Calculated properties

Task: estimate the r2SCAN result for Ca4MgZn3 (R-3m).
Answer: C11 64.7 GPa, C12 22.2 GPa, C13 12.5 GPa, C33 74.7 GPa, C44 18.9 GPa and C14 -8.1 GPa